Simulation summary

Calculations on tetragonal (P42/nmc) ZrO2 with Al on 12.5% of the cation sites and compensating vacancies on 3.12% of the O sites, with the dopants filling adjacent cation planes in turn, normal to the polar phase's b axis (stress-free, Zr28Al4O62 cell) with HSE06 (remark: not checked against measurements) yield a pseudocubic lattice parameter, shortest axis of 5.023 angstrom, an intermediate pseudocubic lattice parameter of 5.068 angstrom and a pseudocubic long-axis length of 5.139 angstrom.

Calculations on indium and tantalum co-doped HfO₂, antipolar orthorhombic phase (Pbca), at 3.12% and 3.12% of cation sites, respectively (cell and ions relaxed to zero stress, single Hf₃₀InTaO₆₄ SQS cell) with PBEsol (remark: not checked against measurements) yield a pseudocubic lattice parameter, shortest axis of 4.990 angstrom, an intermediate pseudocubic lattice parameter of 5.047 angstrom and a pseudocubic long-axis length of 5.217 angstrom.

Calculations on P21/c monoclinic Hf₀.₅Zr₀.₅O₂ with 3.12% La and 3.12% Sc cation-site substitution and 1.56% compensating O-site vacancies (cell and ions relaxed to zero stress, single Hf₁₅Zr₁₅LaScO₆₃ SQS cell) with LDA (remark: not checked against measurements) yield a pseudocubic lattice parameter, shortest axis of 5.078 angstrom, an intermediate pseudocubic lattice parameter of 5.171 angstrom and a pseudocubic long-axis length of 5.238 angstrom.

Calculations on antipolar orthorhombic (Pbca) Hf0.5Zr0.5O2 with Ge on 6.25% of the cation sites (clamped to the polar phase's (001) plane at +2% biaxial strain, in its own lowest orientation, one quasi-random Hf15Zr15Ge2O64 cell) with PBEsol (remark: not checked against measurements) yield a pseudocubic lattice parameter, shortest axis of 4.906 angstrom, an intermediate pseudocubic lattice parameter of 5.115 angstrom and a pseudocubic long-axis length of 5.372 angstrom.

With LDA, we obtain for Hf₀.₅Zr₀.₅O₂ in the antipolar Pbca structure with a cation-site Ti doping level of 12.5% (cell and ions relaxed to zero stress, single Hf₁₄Zr₁₄Ti₄O₆₄ SQS cell) (remark: not checked against measurements) a pseudocubic lattice parameter, shortest axis of 4.926 angstrom, an intermediate pseudocubic lattice parameter of 4.984 angstrom and a pseudocubic long-axis length of 5.159 angstrom.

With r2SCAN+rVV10, we obtain for tetragonal (P42/nmc) Hf0.5Zr0.5O2 with Y on 12.5% of the cation sites and compensating vacancies on 3.12% of the O sites (clamped to the polar phase's (111) plane at +2% biaxial strain, in its own lowest orientation, one quasi-random Hf14Zr14Y4O62 cell) (remark: not checked against measurements; the tetragonal cell is distorted, and is tetragonal only on average) a pseudocubic lattice parameter, shortest axis of 5.141 angstrom, an intermediate pseudocubic lattice parameter of 5.153 angstrom and a pseudocubic long-axis length of 5.201 angstrom.

Calculations on monoclinic ZrO₂ (space group P21/c) with 12.5% Si on the cation sublattice, the dopants stacked plane by plane in adjacent cation planes perpendicular to the c axis of the polar phase (Zr₂₈Si₄O₆₄ supercell, zero stress) with LDA (remark: not checked against measurements; the monoclinic phase is strongly distorted) yield a pseudocubic lattice parameter, shortest axis of 4.988 angstrom, an intermediate pseudocubic lattice parameter of 5.087 angstrom and a pseudocubic long-axis length of 5.305 angstrom.

Calculations on Pbcn-phase HfO₂ with Mg substituting 3.12% of the cations, compensated by O vacancies at 1.56% of O sites (in-plane cell vectors of the polar phase's (001) plane scaled by -2% biaxial strain, own orientation of lowest energy, one special quasi-random Hf₃₁MgO₆₃ cell) with PBEsol (remark: not checked against measurements) yield a pseudocubic lattice parameter, shortest axis of 4.915 angstrom, an intermediate pseudocubic lattice parameter of 5.116 angstrom and a pseudocubic long-axis length of 5.722 angstrom.

With PBEsol, we obtain for antipolar orthorhombic (Pbca) HfO2 with Y on 6.25% of the cation sites, compensating vacancies on 1.56% of the O sites and uncompensated vacancies on 1.56% of the O sites (stress-free, one quasi-random Hf30Y2O62 cell) (remark: not checked against measurements) a pseudocubic lattice parameter, shortest axis of 5.020 angstrom, an intermediate pseudocubic lattice parameter of 5.057 angstrom and a pseudocubic long-axis length of 5.231 angstrom.

Calculations on Gd-doped, O-deficient tetragonal HfO₂ (P42/nmc) with Gd on 12.5% of cation sites and compensating vacancies on 3.12% of O sites (cell and ions relaxed to zero stress, single Hf₂₈Gd₄O₆₂ SQS cell) with PBEsol (remark: not checked against measurements; the tetragonal cell is distorted, and is tetragonal only on average) yield a pseudocubic lattice parameter, shortest axis of 5.109 angstrom, an intermediate pseudocubic lattice parameter of 5.112 angstrom and a pseudocubic long-axis length of 5.131 angstrom.

Calculations on tetragonal (P42/nmc) Hf0.5Zr0.5O2 with Ca on 6.25% of the cation sites and compensating vacancies on 3.12% of the O sites (clamped to the polar phase's (111) plane at -2% biaxial strain, in its own lowest orientation, one quasi-random Hf15Zr15Ca2O62 cell) with PBEsol (remark: not checked against measurements; the tetragonal cell is distorted, and is tetragonal only on average) yield a pseudocubic lattice parameter, shortest axis of 5.076 angstrom, an intermediate pseudocubic lattice parameter of 5.102 angstrom and a pseudocubic long-axis length of 5.128 angstrom.

With LDA, we obtain for indium and niobium co-doped HfO₂, antipolar orthorhombic phase (Pbca), at 12.5% and 12.5% of cation sites, respectively (cell and ions relaxed to zero stress, single Hf₂₄In₄Nb₄O₆₄ SQS cell) (remark: not checked against measurements) a pseudocubic lattice parameter, shortest axis of 4.943 angstrom, an intermediate pseudocubic lattice parameter of 5.003 angstrom and a pseudocubic long-axis length of 5.172 angstrom.